DFT results

When gaseous WOF4(NHMe2)⁻ (doublet, anion of: (dimethylamine)tetrafluorooxotungsten) is calculated with ωB97X-D3(BJ), the smallest F-W-N angle is 74 degrees, the largest F-W-N angle is 80 degrees, the smallest F-W-O angle is 103 degrees, the largest F-W-O angle is 104 degrees and the N-W-O angle is 175 degrees.